Computed values

KCaIrH6 (space group F-43m)
functional: MACE-MPA-0 (machine-learned potential)
lowest optical phonon at the zone centre (negative if imaginary): 135.6 cm⁻¹